DFT results

formula	case	theory	EA [eV]
zircon-type ThSiO4	(110) face, 10.1 Å film	DFT-r2SCAN	2.53